DFT results

[LAK] Ca3PCl3 [Pm-3m]: calculated largest Eg near the Fermi energy = 2.374 eV, calculated gap between the highest occupied and lowest unoccupied levels = 2.374 eV
[vdW-DF-C09] VLuS₆ [Pm], two-dimensional crystal, 1L: ΔHf = -1.1 eV per atom
[HSEsol] BiTlSeTe [R3m]: calculated minimum direct band gap = 0.253 eV
[PBE+D3(BJ)] MgSiN₂ [R3m]: lattice parameter a = 3.070 Å, unit cell dimension c = 15.85 Å, calculated density = 3.096 g/cm3, average nearest-neighbor distance = 1.782 Å, Mg–neighbour distance averaged over the 4 closest atoms = 2.001 Å; vs expt.: MgSiN2 (Pna21): density 3140 kg/m³, or 3.14 g/cm³ (ceramic, 300 K)
[DFT (LDA)] ordered Ta₀.₅Nb₀.₅N(112̄0) surface [P6̄m2], 7.3 Å thick layer: surface energy σ = 3.5 J/m2
[DFT (LDA)] Na₅KS₆ [Amm2], neutral V_Na defect (site 1 of 3), 36-atom simulation cell: average outward displacement of the defect's nearest neighbors = 0.013 Å, max. displacement of host atoms = 0.622 Å
[DFT-PBE] GeFe2O4 [Fd-3m], Ag substituting for Ge, 1 in 4: density of states within about 0.4 eV of the Fermi energy = 0.535 states/eV per atom, spin polarization P close to the Fermi level = -66.38 %, M_tot per cell = 34.99 Bohr magnetons, largest single-site spin moment (m_max) = 3.537 Bohr magnetons
[BLYP] NbVC₂(101̄0) surface [R3̄m], 4.4 Å thick layer (remark: doubtful: it includes the strain energy of another functional's geometry): surface energy σ = 2.8 J/m2